formula	system	theory	remark	result
Al-doped polar orthorhombic Hf₀.₅Zr₀.₅O₂ (Pca2₁) with Al on 6.25% of cation sites and charge-compensating vacancies on 1.56% of O sites	0% biaxially strained (111) film, disorder represented by a single Hf₁₅Zr₁₅Al₂O₆₃ SQS, concerted polarization flip, polar and spacer layers exchanging roles	DFT (r2SCAN)	not checked against measurements	energy of the switched state relative to the initial state, with the dopant sites unchanged 20.6 meV per formula unit; Ps = ΔP/2 along the c axis 38.9 μC cm⁻²
Al-doped polar orthorhombic HfO₂ (Pca2₁) with Al on 6.25% of cation sites and charge-compensating vacancies on 1.56% of O sites	-1% biaxially strained (111) film, disorder represented by a single Hf₃₀Al₂O₆₃ SQS, concerted polarization flip, polar and spacer layers exchanging roles	DFT-PBEsol	not checked against measurements	energy of the switched state relative to the initial state, with the dopant sites unchanged 16.9 meV per formula unit; Ps = ΔP/2 along the c axis 44.8 μC cm⁻²
polar orthorhombic (Pca21) Hf0.5Zr0.5O2 with Ce on 12.5% of the cation sites	stress-free, one quasi-random Hf14Zr14Ce4O64 cell, uniform polarization reversal with the polar and spacer layers swapping roles	r2SCAN+rVV10	not checked against measurements	energy of the switched state relative to the initial state, with the dopant sites unchanged 5.1 meV per formula unit; Ps = ΔP/2 along the c axis 48.4 μC cm⁻²
Al-doped polar orthorhombic HfO₂ (Pca2₁) with Al on 6.25% of cation sites and charge-compensating vacancies on 1.56% of O sites	unstressed, a single quasi-random Hf₃₀Al₂O₆₃ supercell, uniform P reversal in which polar and spacer layers trade places	DFT (LDA)	not checked against measurements	energy of the switched state relative to the initial state, with the dopant sites unchanged 25.6 meV per formula unit; Ps = ΔP/2 along the c axis 48.7 μC cm⁻²
Co-doped polar orthorhombic HfO₂ (Pca2₁) with Co on 3.12% of cation sites and charge-compensating vacancies on 1.56% of O sites	unstressed, a single quasi-random Hf₃₁CoO₆₃ supercell, uniform P reversal in which polar and spacer layers trade places	DFT (r2SCAN)	not checked against measurements	energy of the switched state relative to the initial state, with the dopant sites unchanged 18.8 meV per formula unit; Ps = ΔP/2 along the c axis 49.1 μC cm⁻²
polar orthorhombic (Pca21) HfO₂ with Ce on 6.25% of the cation sites	-1% biaxially strained (111) film, disorder represented by a single Hf₃₀Ce₂O₆₄ SQS, concerted polarization flip, polar and spacer layers exchanging roles	DFT (r2SCAN)	not checked against measurements	energy of the switched state relative to the initial state, with the dopant sites unchanged 0.0 meV per formula unit; Ps = ΔP/2 along the c axis 51.2 μC cm⁻²
polar orthorhombic (Pca21) Hf₀.₂₅Zr₀.₇₅O₂ with Ge on 6.25% of the cation sites	unstressed, a single quasi-random Zr₂₃Hf₇Ge₂O₆₄ supercell, uniform P reversal in which polar and spacer layers trade places	DFT (r2SCAN)	not checked against measurements	energy of the switched state relative to the initial state, with the dopant sites unchanged 0.5 meV per formula unit; Ps = ΔP/2 along the c axis 40.7 μC cm⁻²
polar orthorhombic (Pca21) HfO2 with Ba on 3.12% of the cation sites and compensating vacancies on 1.56% of the O sites	(001) film at +1% biaxial strain, one quasi-random Hf31BaO63 cell, uniform polarization reversal through the tetragonal structure	DFT (r2SCAN)	not checked against measurements; the tetragonal structure is no minimum here, so the path may pass by others	energy of the switched state relative to the initial state, with the dopant sites unchanged 44.6 meV per formula unit; Ps = ΔP/2 along the c axis 43.1 μC cm⁻²
polar orthorhombic (Pca21) HfO2 with Zr on 25% of the cation sites, with the dopants filling adjacent cation planes in turn, normal to the polar phase's c axis	stress-free, Hf24Zr8O64 cell, uniform polarization reversal with the polar and spacer layers swapping roles	DFT-PBEsol	not checked against measurements	energy of the switched state relative to the initial state, with the dopant sites unchanged 0.0 meV per formula unit; Ps = ΔP/2 along the c axis 54.4 μC cm⁻²
polar orthorhombic (Pca21) Hf0.5Zr0.5O2 with Gd on 3.12% of the cation sites and F on 1.56% of the anion sites	stress-free, one quasi-random Zr16Hf15GdO63F cell, uniform polarization reversal with the polar and spacer layers swapping roles	DFT (LDA)	not checked against measurements	energy of the switched state relative to the initial state, with the dopant sites unchanged 16.3 meV per formula unit; Ps = ΔP/2 along the c axis 55.0 μC cm⁻²
polar orthorhombic (space group No. 29) ZrO₂ co-substituted with La (6.25% of cation sites) and Ge (3.12% of cation sites) plus compensating O-site vacancies (1.56% of O sites)	unstressed, one Zr₂₉La₂GeO₆₃ SQS, uniform polarization inversion, polar → tetragonal → reversed polar	r2SCAN+rVV10	not checked against measurements	energy of the switched state relative to the initial state, with the dopant sites unchanged 19.1 meV per formula unit; Ps = ΔP/2 along the c axis 42.1 μC cm⁻²
polar orthorhombic (Pca21) Hf0.75Zr0.25O2 with uncompensated vacancies on 1.56% of the O sites	stress-free, one quasi-random Hf24Zr8O63 cell, uniform polarization reversal with the polar and spacer layers swapping roles	r2SCAN+rVV10	not checked against measurements	energy of the switched state relative to the initial state, with the dopant sites unchanged 7.8 meV per formula unit; Ps = ΔP/2 along the c axis 54.3 μC cm⁻²
polar orthorhombic (Pca21) ZrO₂ with Ti on 6.25% of the cation sites	(001)-oriented film at +2% epitaxial strain, biaxial, one Zr₃₀Ti₂O₆₄ special quasirandom structure, uniform switching through the t-phase	DFT (LDA)	not checked against measurements; the tetragonal structure is no minimum here, so the path may pass by others	energy of the switched state relative to the initial state, with the dopant sites unchanged 3.0 meV per formula unit; Ps = ΔP/2 along the c axis 47.9 μC cm⁻²
polar orthorhombic (space group No. 29) Hf₀.₅Zr₀.₅O₂ co-substituted with Gd (3.12% of cation sites) and Sc (3.12% of cation sites) plus compensating O-site vacancies (1.56% of O sites)	unstressed, a single quasi-random Hf₁₅Zr₁₅GdScO₆₃ supercell, uniform P reversal in which polar and spacer layers trade places	DFT (LDA)	not checked against measurements	energy of the switched state relative to the initial state, with the dopant sites unchanged 13.2 meV per formula unit; Ps = ΔP/2 along the c axis 51.1 μC cm⁻²
ferroelectric orthorhombic (Pca2_1) ZrO₂ with 4.69% uncompensated oxygen vacancies (per O site)	zero stress, Zr₃₂O₆₁ supercell, homogeneous switching with the polar and spacer layers exchanging roles	DFT (LDA)	not checked against measurements; an electronic state is unsure	energy of the switched state relative to the initial state, with the dopant sites unchanged 19.1 meV per formula unit
polar orthorhombic (Pca21) ZrO₂ with Sn on 3.12% of the cation sites	unstressed, a single quasi-random Zr₃₁SnO₆₄ supercell, uniform P reversal in which polar and spacer layers trade places	DFT (r2SCAN)	not checked against measurements	energy of the switched state relative to the initial state, with the dopant sites unchanged -0.1 meV per formula unit; Ps = ΔP/2 along the c axis 50.3 μC cm⁻²
HfO₂:(Lu,Nb) in the polar Pca2₁ phase, on 6.25% and 6.25% of cation sites respectively	unstressed, a single quasi-random Hf₂₈Lu₂Nb₂O₆₄ supercell, uniform P reversal in which polar and spacer layers trade places	DFT (LDA)	not checked against measurements	energy of the switched state relative to the initial state, with the dopant sites unchanged -0.9 meV per formula unit; Ps = ΔP/2 along the c axis 57.1 μC cm⁻²
Sb-doped polar orthorhombic Hf₀.₅Zr₀.₅O₂ (Pca2₁) with Sb on 6.25% of cation sites and charge-compensating vacancies on 1.56% of O sites	unstressed, a single quasi-random Hf₁₅Zr₁₅Sb₂O₆₃ supercell, uniform P reversal in which polar and spacer layers trade places	DFT (r2SCAN)	not checked against measurements	energy of the switched state relative to the initial state, with the dopant sites unchanged 21.0 meV per formula unit; Ps = ΔP/2 along the c axis 44.5 μC cm⁻²
Ni-doped polar orthorhombic HfO₂ (Pca2₁) with Ni on 3.12% of cation sites and charge-compensating vacancies on 1.56% of O sites	unstressed, a single quasi-random Hf₃₁NiO₆₃ supercell, uniform P reversal in which polar and spacer layers trade places	DFT-PBEsol	not checked against measurements	energy of the switched state relative to the initial state, with the dopant sites unchanged 22.0 meV per formula unit; Ps = ΔP/2 along the c axis 50.5 μC cm⁻²
La,F-codoped polar orthorhombic Hf₀.₅Zr₀.₅O₂ (Pca2₁) with La on 6.25% of cation sites and F on 3.12% of anion sites	unstressed, a single quasi-random Hf₁₅Zr₁₅La₂O₆₂F₂ supercell, uniform P reversal in which polar and spacer layers trade places	DFT (r2SCAN)	not checked against measurements	energy of the switched state relative to the initial state, with the dopant sites unchanged 30.8 meV per formula unit; Ps = ΔP/2 along the c axis 46.8 μC cm⁻²
polar orthorhombic (space group No. 29) Hf₀.₅Zr₀.₅O₂ co-substituted with La (3.12% of cation sites) and Al (3.12% of cation sites) plus compensating O-site vacancies (1.56% of O sites)	unstressed, a single quasi-random Hf₁₅Zr₁₅LaAlO₆₃ supercell, uniform P reversal in which polar and spacer layers trade places	DFT-PBEsol	not checked against measurements	energy of the switched state relative to the initial state, with the dopant sites unchanged 15.2 meV per formula unit; Ps = ΔP/2 along the c axis 47.9 μC cm⁻²
Ta,N-codoped polar orthorhombic HfO₂ (Pca2₁) with Ta on 3.12% of cation sites and N on 1.56% of anion sites	unstressed, a single quasi-random Hf₃₁TaO₆₃N supercell, uniform P reversal in which polar and spacer layers trade places	DFT (r2SCAN)	not checked against measurements	energy of the switched state relative to the initial state, with the dopant sites unchanged 4.5 meV per formula unit; Ps = ΔP/2 along the c axis 52.4 μC cm⁻²
ZrO₂:(Y,Nb) in the polar Pca2₁ phase, on 6.25% and 6.25% of cation sites respectively	unstressed, one Zr₂₈Y₂Nb₂O₆₄ SQS, uniform polarization inversion, polar → tetragonal → reversed polar	DFT-PBEsol	not checked against measurements	energy of the switched state relative to the initial state, with the dopant sites unchanged -3.0 meV per formula unit; Ps = ΔP/2 along the c axis 53.8 μC cm⁻²
Dy-doped polar orthorhombic HfO₂ (Pca2₁) with Dy on 6.25% of cation sites and charge-compensating vacancies on 1.56% of O sites	unstressed, a single quasi-random Hf₃₀Dy₂O₆₃ supercell, uniform P reversal in which polar and spacer layers trade places	DFT (LDA)	not checked against measurements	energy of the switched state relative to the initial state, with the dopant sites unchanged 18.2 meV per formula unit; Ps = ΔP/2 along the c axis 51.5 μC cm⁻²